Simulation summary

| formula | space group | case | method | remark | result |
|---|---|---|---|---|---|
| complex of substitutional iron on the titanium site and one oxygen vacancy at a (100) 180° domain wall in tetragonal BaTiO3 | - | a and b fixed to the SrTiO3 lattice, charge state +1, defect pair at (0.5, 0.5, 0.5) and (0.5, 0, 0.5) in the nonpolar parent cell, wall area 65 Å² per pair, wall kept planar during motion | PBEsol on r2SCAN+rVV10 geometries | not checked against measurements; sensitive to the k-mesh | domain-wall propagation barrier in the absence of the defect, at equal wall area 0.307 eV |
| K_Zr in a-ZrB2 | - | unweighted average over sites | r2SCAN | a learned potential made the glass | Bader partial charge of potassium 0.58 e; K Bader volume 13.8 Å³; m_K 0 μB; nearest-neighbour distance from K 2.56 Å |
| baddeleyite-type hafnium dioxide | - | Y substitutional on Hf next to Li in an interstitial position, charge +1, spin 1/2, about C1 symmetry, nucleus: O with 3 Hf at 2.03 to 2.18 Å, 2.75 Å from the atom with the most spin | DD-PBE0 on HSE06 geometries | a lower, rearranged state exists | ¹⁷O A_iso -8.74 MHz; ¹⁷O dipolar hyperfine coupling T (A∥ = a_iso + 2T) -8.95 MHz; spin-up minus spin-down electron count in the atom's Voronoi cell 0.051 electrons |
| amorphous indium gallium zinc oxide with an atomic ratio of In:Ga:Zn = 5:1:6 | - | Zn atom (bonded to 4 O; 3.40 Å from the defect) at an O vacancy holding one H (charge -1; as H on metal; the missing O was bonded to 3 In and 1 Ga; nearest metals In at 2.2 Å, In at 2.6 Å, Ga at 2.7 Å, In at 2.8 Å and In at 3.3 Å) | HSE06 on r2SCAN geometries | such values missed their lab check; a learned potential made the glass; it may ionize in a larger cell; metals trap two of the electrons, and in HSE06 such forms are almost never as stable as charge +1 | C_Q (e²qQ/h) of ⁶⁷Zn -23.8 MHz |
| Hf0.5Zr0.5O2 + 3.12 at.% Sr + 3.12 at.% W (cation basis), orthorhombic Pbca, antipolar | - | relaxed lattice parameters and positions (zero stress), one Hf15Zr15SrWO64 SQS, no configurational averaging | PBEsol | not checked against measurements | pseudocubic short-axis length 5.019 Å; bpc (apc ≤ bpc ≤ cpc) 5.073 Å; largest pseudocubic lattice parameter 5.239 Å |
| hexagonal lanthanum(III) oxide | - | F substitutional on O next to an O vacancy defect, minimum-energy configuration at every charge state | DD-r2SCAN | the spin is unsure; not checked against measurements | triple acceptor level (2-/3-) above Ev 5.68 eV; pressure coefficient of ε(-2/-3) − EV 25 meV/GPa; pressure derivative of the (-2/-3) level depth below the conduction-band minimum -22 meV/GPa |
| interstitial O in amorphous Ga-Zn-O with an Ga/Zn atomic ratio of 5/1 | - | where the defect of charge 0 is a peroxide species, each O coordinated to Ga and Zn, the first at 1.98 and 2.02 Å, the second at 1.89 and 2.06 Å, respectively | r2SCAN | a learned potential made the glass; not checked against measurements, and a related check on crystals missed; one site in one model; includes a lasting rearrangement of the glass | transition level (0/2-) above Ev 0.86 eV |
| V_O + 2H defect close to the Al2O3/Al0.25Ga0.75N(0001) interface | - | Al2O3/Al0.25Ga0.75N interface #1 (Ga-polar, (0001)), 0.8 Å on the amorphous Al2O3 side | HSE06 | one site in one model; not checked against measurements | binding energy (positive if bound) relative to 2 separate atoms of interstitial H 4.8 Å into the amorphous Al2O3 (Fermi level at the CBM of Al0.25Ga0.75N) 0.23 eV |
| compacted SiO2 glass | - | reaction Si-O + H2 → Si-H + H-O of one molecule with one Si-O bond, transition state of the reaction at one 1.65 Å bond chosen for a low-energy saddle point, where the Si under attack has 4 O neighbours and the leaving O has 2 Si, its other bond lying at 124° to this one | r2SCAN+rVV10 | the glass is a bond-switching model | imaginary wavenumber ν̃‡ with the spectator glass atoms fixed 1168 cm-1; d(Si–O) between the attacked and leaving atoms 1.90 Å; separation between the Si under attack and the incoming molecule's attacking H 1.63 Å; d(H_attacking–H_transferred) 1.07 Å; distance of the transferred hydrogen atom from the leaving oxygen atom 1.17 Å |
| amorphous Ga2O3 | - | O atom (neighbours Ga at 1.85 Å (which has 4 O), Ga at 1.88 Å (4 O), Ga at 1.88 Å (2 O); 2.6 Å from the defect) at an O vacancy holding one H (charge 0; as H on metal; the missing O was bonded to 3 Ga; nearest metals Ga at 1.9 Å, Ga at 2.2 Å, Ga at 2.3 Å, Ga at 3.0 Å and Ga at 3.5 Å) | HSE06 on r2SCAN geometries | not checked against measurements; a learned potential made the glass; this form is never the stable one in HSE06 | Fermi contact coupling A_iso of ¹⁷O -81.0 MHz; smallest-magnitude ¹⁷O A-tensor principal component -71.0 MHz; ¹⁷O hyperfine tensor eigenvalue of second-largest magnitude -71.0 MHz; principal value of A(¹⁷O) with the largest magnitude -100 MHz |
| aqueous cleavage of the Hf-O bond of Hf(OH)3-OZr(OH)3 (a cluster model of doped or mixed HfO2) by acid hydrolysis with H3O⁺ | - | with 3 extra water molecules treated explicitly, 1 mol L⁻¹ etchant, via hydrolysis | ωB97M-V/SMD//B3LYP-D4 | this method missed its lab check; a lower path may exist; the metal has fewer neighbors than in many solids, so may react far more easily than its film; the metal may hold too few waters; ωB97M-V's barriers on metals are below measured ones; forms with a further bridge, which can be much lower, were left out | Δ‡G at 25 °C (greatest increase from the reactants or any preceding local minimum) 67.8 kJ/mol; log10 k (Eyring, per bond, k in s⁻¹, 25 °C, 1 M etchant) 0.9 |
| amorphous ZrF4 | - | reaction Zr(C2H5)* + F* + Zn(C2H5)2(g) → Zr(C2H5)2* + ZnF(C2H5)(g) at a top Zr atom (originally bonded to 6 F), cell area 1.39 nm² | HSE06-D3(BJ)//r2SCAN+rVV10 | not checked against measurements; one site of one small amorphous model | reaction energy of the ligand's uptake 1.24 eV |
| wurtzite AlN | P63mc | C on N's site next to Si on Al's site, charge 0, Cs symmetry, local vibrational mode: the only one, shared by the defect's Si and C | HSE06 at r2SCAN's lattice | - | mode frequency (harmonic) 955 cm-1 |
| monoclinic zirconium oxide | P2_1/c, monoclinic | Ir substitutional on Zr, M_tot = 2 μ_B at q = +1, M_tot = 1 μ_B at q = 0 | r2SCAN | the spin is unsure; the host also self-traps holes; such barriers missed their lab check, and real ones can be far lower | classical barrier to hole trapping by the defect in charge state 0, from configuration-coordinate curves 0.11 eV; Marcus barrier for hole capture in charge state 0 0.08 eV |
| reaction SiH3CH3* → SiH2CH3* + H* on Si-terminated Mo3Si(110) precovered with 3.0 CO per nm² | - | A = 1.35 nm² | harmonic transition-state theory on optB88-vdW//rev-vdW-DF2 | the same calculation in rev-vdW-DF2 missed its lab check on clean surfaces' barriers | log10(kf/s⁻¹) at 200 °C 10.3; log10(kf/s⁻¹) at 300 °C 10.7; log10(kf/s⁻¹) at 400 °C 11.0; log10 kb (s⁻¹ per site, unit coverages) at 300 °C 10.7; base-10 logarithm of the reaction probability per incident gas molecule at 300 °C, if not blocked by the layer 0.0 |
| reaction Ru(CH3)Cp(CO)2* + H* → RuCp(CO)2* + CH4* on Ru(0001) precovered with 10.1 H per nm² | - | A = 1.59 nm² | harmonic transition-state theory on RPBE//rev-vdW-DF2 | the search may have missed a lower arrangement of the layer; may be too fast, as any rise to the separated fragments isn't counted | log10 of the forward rate constant in site⁻¹ s⁻¹ at 200 °C and unit coverages 3.6; log10 of the forward rate constant in site⁻¹ s⁻¹ at 300 °C and unit coverages 5.4; log10 of the forward rate constant in site⁻¹ s⁻¹ at 400 °C and unit coverages 6.8 |